formula & case & functional & remark & result \\
\hline
low-density amorphous structure of InGaZnO₄ at 4.75 grams per cubic centimetre & Ga atom (bonded to 4 O; 2.30 Å from the defect) at interstitial H (charge -1; as a hydroxyl; nearest metals Ga at 2.3 Å, Zn at 2.5 Å, Ga at 2.7 Å, Ga at 2.8 Å and Zn at 3.0 Å) & r²SCAN & such values missed their lab check; a learned potential made the glass; it may ionize in a larger cell; metals trap two of the electrons, and in HSE06 such forms are almost never as stable as charge +1; includes a lasting rearrangement of the glass & ⁷¹Ga quadrupolar coupling constant C_Q -14.1 MHz; electric field gradient asymmetry parameter 0.14 \\
am-Ga₂O₃ & Ga atom (bonded to 4 O at 1.86 to 1.90 Å), no defects, quench #1 & r2SCAN with semicore states & such values missed their lab check; a learned potential made the glass & ⁷¹Ga quadrupolar coupling constant C_Q 16.2 MHz \\